- Sb2OF8 [C2/c]: DD-RSH-CAM with spin-orbit coupling computed band gap 8.34 eV
- VAlY2O6 [P2_1/c]: HSE computed Eg (direct) 2.55 eV
- BeMgSe2 [I-42d]: the study of doping limits (r²SCAN, against HSE06's band edges) E_CBM − E_pin for n-type doping 0.41 eV, EF − EV at the p-type doping limit -0.08 eV, larger of the doping-limit offsets EC − E_lim(n) and E_lim(p) − EV 0.41 eV
- Tl3AsO4 (thallium(I) arsenate) [P6_3]: HSE formation energy from the elements -1.08 eV atom⁻¹
- Gd3As2Te [P-3m1]: r²SCAN+rVV10 density 7.79 g/cm³, energy relative to the most stable decomposition products -9 meV/atom, crystal binding energy relative to isolated atoms 5.35 eV atom⁻¹, N(EF) 0.27 per eV per atom
- Cu16PbCa7S16(0001) slab [P-3m1]: r²SCAN surface energy γ 0.41 J m⁻²
- GaCdSbTe(11-20) slab [R3m]: r²SCAN+rVV10 semi-local DFT electron affinity (EA) 4.41 eV, ionization potential (semilocal DFT) 4.89 eV
- Pd2ThBaP2(0001) slab [P6_3/mmc]: r²SCAN (remark: on (0001), next to Ba) r²SCAN barrier height ΔE‡ for dissociating adsorbed H2S 0.04 eV, ETS for H2S dissociation in r2SCAN -0.703 eV